## reaction RuCl2(CO)3(g) + 1/3 Al(CH3)3(g) → Ru(s) + 1/3 AlCl3(g) + CH3Cl(g) + 3 CO(g)
ωB97M(2) with measured sublimation enthalpies results
remark: the same calculation in ωB97M-V missed its lab check
ΔH_298K for the reaction: 0.58 eV